CdIn2Te4 (space group Ama2); RPBE (remark: doubtful: it includes the strain energy of another functional's geometry); relative energy E_rel (reference: I-4 ordering) 10.58 meV atom⁻¹
CrMgBa3O6 (space group C2/c); PBE+U; a-axis length 9.390 Å; unit cell dimension b 10.22 Å; unit-cell edge length c 7.072 Å; lattice angle β of the conventional cell 96.00 °
SnMg2GeO6 (space group R3); GGA-PBE; polycrystalline shear modulus in the Voigt-Reuss-Hill approximation 85.11 GPa; VRH-averaged elastic modulus E 215.9 GPa; C11 281.9 GPa; C12 113.4 GPa; C13 82.92 GPa
CoFeB (space group Ima2); MACE-MPA-0 (machine-learned potential); polycrystalline shear modulus in the Voigt-Reuss-Hill approximation 150.3 GPa; VRH-averaged elastic modulus E 372.9 GPa
WNbS4 (space group P-6m2), +3% (0001) biaxial strain, out-of-plane dimension fixed; GFN1-xTB (tight binding); mean density of states in a window of roughly ±0.2 eV centred on E_F 0.797 states/eV per atom; strain energy 17.89 meV atom⁻¹; mean in-plane normal stress in the tension-positive convention 5.217 GPa
Zn2VSc (space group P4/mmm), nonmagnetic calculation; GGA-PBEsol; mean density of states in a window of roughly ±0.4 eV centred on E_F 0.932 states/eV per atom; energy relative to the solution obtained from ferromagnetic initial spins 13.80 meV per V atom
InPbLi2 (space group Fm-3m); MACE-MPA-0 (machine-learned potential); cell volume per atom 21.5 A^3/atom
AlInSb2 (space group I-42d), (001) plane strained biaxially by +3%; GGA-PBEsol; strain energy 11.46 meV atom⁻¹; mean in-plane normal stress in the tension-positive convention 1.867 GPa